DFT results

| crystal | symmetry | system | method | result |
|---|---|---|---|---|
| CuPbO2 | P4mm | sheet, 4 layers | rev-vdW-DF2 | mean distance to the closest neighbouring atom 2.061 Å; thickness t measured between outermost atomic centres 14.08 Å; mean interlayer distance 4.149 Å |
| indium carbide InC | P63/mmc | (0001) face, 12.5 Å slab | GGA-PBEsol | mean distance to the closest neighbouring atom 2.223 Å; vertical distance between the film's topmost and bottommost nuclei 10.17 Å; min. internuclear distance 2.213 Å |
| titanium tin selenide TiSnSe4 | P2/m | 2D form, 4 layers thick | PBE+D3(BJ) | mean distance to the closest neighbouring atom 2.593 Å; thickness t measured between outermost atomic centres 21.01 Å; mean interlayer distance 5.945 Å |
| Hg5SSe2Te2 | R3m | (11-20) surface, 6.8 Å film | GGA-PBE | mean distance to the closest neighbouring atom 2.662 Å; vertical distance between the film's topmost and bottommost nuclei 5.147 Å; min. internuclear distance 2.512 Å |
| Ag(111) surface | Fm-3m | 11.7 Å slab | GGA-PBEsol | mean distance to the closest neighbouring atom 2.867 Å; vertical distance between the film's topmost and bottommost nuclei 9.376 Å; min. internuclear distance 2.867 Å |
| cadmium zinc telluride Cd2ZnTe3 | I-4m2 | (100) face, 6.9 Å slab | GGA-PBE | mean distance to the closest neighbouring atom 2.740 Å; vertical distance between the film's topmost and bottommost nuclei 5.051 Å; min. internuclear distance 2.636 Å |
| cadmium zinc oxide CdZnO2 | P3m1 | (11-20) face, 3.4 Å slab | GGA-PBE | mean distance to the closest neighbouring atom 1.946 Å; vertical distance between the film's topmost and bottommost nuclei 1.759 Å; min. internuclear distance 1.890 Å |
| zinc-blende GaN(110) surface | - | 11.1 Å slab | r²SCAN | mean distance to the closest neighbouring atom 1.911 Å; vertical distance between the film's topmost and bottommost nuclei 9.585 Å; min. internuclear distance 1.840 Å |
| MgYTl | P-62m | (10-10) surface, 19.6 Å film | GGA-PBE | mean distance to the closest neighbouring atom 3.030 Å; vertical distance between the film's topmost and bottommost nuclei 18.32 Å; min. internuclear distance 2.923 Å |
| CuInSSe | Cc | (010) surface, 4.1 Å film | GGA-PBE | mean distance to the closest neighbouring atom 2.361 Å; vertical distance between the film's topmost and bottommost nuclei 2.423 Å; min. internuclear distance 2.214 Å |
| tin selenide SnSe2 | P6222 | (11-20) face, 10.0 Å slab | GGA-PBE | mean distance to the closest neighbouring atom 2.552 Å; vertical distance between the film's topmost and bottommost nuclei 7.744 Å; min. internuclear distance 2.314 Å |
| 3C-GaP(110) surface | - | 9.7 Å slab | r²SCAN | mean distance to the closest neighbouring atom 2.337 Å; vertical distance between the film's topmost and bottommost nuclei 8.092 Å; min. internuclear distance 2.315 Å |
| GeO4Si(010) surface | Cmmm | 6.1 Å slab | r²SCAN | mean distance to the closest neighbouring atom 1.771 Å; vertical distance between the film's topmost and bottommost nuclei 5.580 Å; min. internuclear distance 1.679 Å |
| titanium silicide TiSi | Cmmm | (100) face, 5.4 Å slab | GGA-PBEsol | mean distance to the closest neighbouring atom 2.631 Å; vertical distance between the film's topmost and bottommost nuclei 3.677 Å; min. internuclear distance 2.624 Å |
| ReSSe | P-1 | 2D form, 2 layers thick | PBE+D3(BJ) | mean distance to the closest neighbouring atom 2.414 Å; thickness t measured between outermost atomic centres 9.954 Å; mean interlayer distance 6.163 Å |
| AlZr | P-6m2 | (11-20) surface, 9.2 Å film | GGA-PBE | mean distance to the closest neighbouring atom 2.844 Å; vertical distance between the film's topmost and bottommost nuclei 7.668 Å; min. internuclear distance 2.763 Å |
| indium nitride InN | F-43m | (110) face, 5.4 Å slab | GGA-PBE | mean distance to the closest neighbouring atom 2.107 Å; vertical distance between the film's topmost and bottommost nuclei 3.678 Å; min. internuclear distance 2.078 Å |
| Cu | - | slab cut parallel to the (110) plane, ~10 Å thick, outermost Cu replaced by Rh | GGA-PBEsol | mean distance to the closest neighbouring atom 2.514 Å; thickness t measured between outermost atomic centres 8.974 Å; nearest-neighbor distance between a substituted site and the rest of the film 2.552 Å |
| lead silicide PbSi5 | C2/m | (110) face, 11.6 Å slab | GGA-PBEsol | mean distance to the closest neighbouring atom 2.393 Å; vertical distance between the film's topmost and bottommost nuclei 11.19 Å; min. internuclear distance 2.316 Å |
| HfZrO4 | Pmmn | (010) surface, 3.6 Å film | GGA-PBE | mean distance to the closest neighbouring atom 1.994 Å; vertical distance between the film's topmost and bottommost nuclei 1.919 Å; min. internuclear distance 1.990 Å |
| zinc-blende CdTe | F-43m | (110) surface, 6.9 Å film | GGA-PBEsol | mean distance to the closest neighbouring atom 2.768 Å; vertical distance between the film's topmost and bottommost nuclei 4.965 Å; min. internuclear distance 2.755 Å |
| Fe2P-type GePt2(10-10) surface | - | 11.8 Å slab | GGA-PBE | mean distance to the closest neighbouring atom 2.501 Å; vertical distance between the film's topmost and bottommost nuclei 10.11 Å; min. internuclear distance 2.391 Å |
| yttrium aluminum tin silicide Y2AlSnSi2 | C2/m | (010) face, 8.3 Å slab | GGA-PBEsol | mean distance to the closest neighbouring atom 2.723 Å; vertical distance between the film's topmost and bottommost nuclei 6.613 Å; min. internuclear distance 2.535 Å |
| As2AuCoS2(100) surface | P21 | 17.6 Å slab | GGA-PBE | mean distance to the closest neighbouring atom 2.350 Å; vertical distance between the film's topmost and bottommost nuclei 16.14 Å; min. internuclear distance 2.201 Å |
| BaCaSi4 | C2221 | (110) surface, 6.5 Å film | GGA-PBEsol | mean distance to the closest neighbouring atom 2.604 Å; vertical distance between the film's topmost and bottommost nuclei 5.154 Å; min. internuclear distance 2.365 Å |
| MgSSeZn(11-20) surface | P3m1 | 8.0 Å slab | r²SCAN | mean distance to the closest neighbouring atom 2.367 Å; vertical distance between the film's topmost and bottommost nuclei 6.726 Å; min. internuclear distance 2.244 Å |
| hexagonal FeSe(11-20) surface | P63/mmc | 5.7 Å slab | GGA-PBE | mean distance to the closest neighbouring atom 2.359 Å; vertical distance between the film's topmost and bottommost nuclei 3.951 Å; min. internuclear distance 2.323 Å |
| SrPd2Ge2 | I4/mmm | (100) surface, 6.5 Å film | r²SCAN | mean distance to the closest neighbouring atom 2.623 Å; vertical distance between the film's topmost and bottommost nuclei 4.499 Å; min. internuclear distance 2.423 Å |
| intermetallic VPtNi(100) surface | Imm2 | 6.6 Å slab | GGA-PBEsol | mean distance to the closest neighbouring atom 2.461 Å; vertical distance between the film's topmost and bottommost nuclei 5.249 Å; min. internuclear distance 2.408 Å |
| eta-Hf3N2 | R-3m | (11-20) surface, 9.7 Å film | GGA-PBE | mean distance to the closest neighbouring atom 2.177 Å; vertical distance between the film's topmost and bottommost nuclei 8.011 Å; min. internuclear distance 2.048 Å |
| hafnium zirconium silicide HfZrSi2 | - | slab cut parallel to the (001) plane, film thickness ~12 Å, plane indexed on the ordered lattice, Nb replacing the outermost Zr atoms | GGA-PBEsol | mean distance to the closest neighbouring atom 2.536 Å; thickness t measured between outermost atomic centres 10.89 Å; nearest-neighbor distance between a substituted site and the rest of the film 2.497 Å |
| anatase (O2Ti) | - | (110) face, 6.7 Å slab | GGA-PBEsol | mean distance to the closest neighbouring atom 1.842 Å; vertical distance between the film's topmost and bottommost nuclei 5.575 Å; min. internuclear distance 1.782 Å |